First-principles data

transition state in the aqueous cleavage of the Ga-Sb bond of GaCl2(H2O)-SbH2 (a cluster model of GaSb) by H3PO4, 3 further explicit waters, etchant at 1 mol/L, direct path with no adduct; at this point: Ga-O forms, Ga-Sb breaks and 2 H transfers
functional: B3LYP-D4/C-PCM
gallium–antimony separation along the bond to the leaving group: 2.652 Å
magnitude of the imaginary vibrational frequency: 954 1/cm
incipient Ga–O bond length: 2.037 Å
angle θ between the incipient bond and the bond to the leaving group (LG): 90 deg